We ran CCSD(T)//ωB97X-D3(BJ) on gaseous Mn(CO) (name: carbonylmanganese) and found that its AIE is 6.93 eV.
When atomic N adsorbed on bare cubic TaN(100), distorted (coverage of 0.65 nm⁻²) is calculated with RPA@PBEsol//r2SCAN+rVV10 (remark: not checked against measurements; the thin slab distorts; the surface is metastable, as it has a lower form; a bond of the surface opens), the energy of adsorption, negative when adsorption is favorable is -4.62 eV.
When the nitrogen-lithium pair (N_O–Li_Zn) in IGZO (P2/m, No. 10) (Ga and Zn ordered in rows, charge +3, spin 1/2, on the O site with 2 Ga and 2 Zn at a mean 1.99 Å, about C1 symmetry, nucleus: Zn with 4 O at 1.93 to 2.16 Å, 3.01 Å from the atom with the most spin) is calculated with r2SCAN on HSE06 geometries, the ⁶⁷Zn quadrupolar coupling constant CQ is 49.2 MHz and the spin-up minus spin-down electron count in the atom's Voronoi cell is 0.002 electrons.
When a Cl atom (bonded to 3 Y of the surface) of reacted MoO2Cl2 (split into ClMoO2 (on O and Y) and Cl (on Y)) on bare (111) surface of cubic bixbyite Y2O3 (surface coverage 0.52 nm⁻²) is calculated with PBEsol ΔSCF on r2SCAN+rVV10 geometries (remark: not checked against measurements; other products may be lower), the Cl 2p3/2 XPS chemical shift referenced to the Cl atom bonded to Mo in the free MoO2Cl2 molecule is -3.34 eV.
We ran HSE06 on r2SCAN geometries on an O atom (bonded to 1 In, 1 Ga and 2 Zn; 3.53 Å from the defect) at an O vacancy (charge 0; the missing O was bonded to 2 In and 2 Ga; nearest metals Ga at 1.5 Å, Ga at 1.9 Å, In at 2.4 Å, In at 2.5 Å and Zn at 3.5 Å) in non-crystalline In–Ga–Zn oxide with [In]:[Ga]:[Zn] = 4:2:3 (remark: such values missed their lab check; a learned potential made the glass; it may ionize in a larger cell) and found that its C_Q(¹⁷O) is -2.13 MHz.
When Ti at the Σ3 (111)[1-10] symmetric tilt grain boundary in bcc Mo (one solute atom per 0.69 nm²) is calculated with DFT (PBEsol) (remark: only its sign in r2SCAN was checked against measurements), the effect of solute on work of separation, per solute atom, Rice-Wang (positive = cohesion-enhancing, negative = embrittling), ground-state solute site on either fracture surface is -0.24 eV.
When perovskite KTaO3 ((001) film at +3% biaxial strain, space group Amm2, pseudocubic axes a ≤ b) is calculated with DFT (LDA) (remark: the same calculation in PBEsol on the r2SCAN+rVV10 structure missed its lab check), the optical dielectric constant along the a axis is 4.88, the high-frequency dielectric constant along b is 4.88 and the clamped-ion dielectric constant in the c direction is 5.18.
We ran rev-vdW-DF2 on the reaction Ni(acac)2(g) + 4 SiH2I2(g) → NiSi2(s) + 2 CH3C(O)CHCCH2(g) + 2 SiI2(g) + H2(g) + 2 H2O(g) + 4 HI(g) (acac: acetylacetonate) (remark: this method missed its lab check, putting depositions too far uphill) and found that its electronic reaction energy ΔEr is 7.13 eV, its reaction free energy at 200 °C with each gas at 1 bar is 2.37 eV, its reaction free energy at 300 °C with each gas at 1 bar is 1.46 eV and its reaction free energy at 400 °C with each gas at 1 bar is 0.55 eV.
We ran PBE0-D3(BJ) on the gas-phase reaction SbMe3 + NH3 → SbMe2(NH2) + CH4 (remark: not checked against measurements; the barrier from the reactants' complex may be much higher) and found that its one-step barrier height in enthalpy at 298 K with respect to the free reactants is 180.4 kJ/mol and its Eyring activation entropy of one step at 298 K and 1 bar, with separated reactants as reference is -136 J/(mol K).
We ran r2SCAN on r2SCAN+rVV10 geometries on the reaction P-O + H2 → P-H + H-O of one molecule with one P-O bond in P-doped silica glass (PSG, atomic P/Si = 1/8, Si32P4O74 supercell) (P–O scission at a site chosen as representative, 1.57 Å bond, target P bound to 4 O, leaving-group O shared by 1 P and 1 Si with a bridging angle of 153°) (remark: not checked against measurements; the glass is a bond-switching model) and found that its pre-reactive complex energy relative to the separated reactants (free molecule and empty glass) is -0.04 eV.
When Al0.83Sc0.17N in the flat-layer P6_3/mmc-type hexagonal structure (planarity imposed), 12.5% of cation sites occupied by Gd (no applied stress, one SQS realization with cell contents Al34Sc8Gd6N48) is calculated with DFT (LDA) (remark: not checked against measurements), the ΔE vs. wurtzite (B4) is 118.0 meV per formula unit.
When H2 on OH/H-terminated Si(100)-(2×1), one of each per dimer, with the OH groups all on one side of the dimer row (intact molecule, surface coverage 0.85 nm^-2) is calculated with r2SCAN+rVV10, the minimum non-bonding separation of adsorbate H from surface O is 2.54 Å and the largest adsorption-induced change in H-H bond length is 0.005 Å.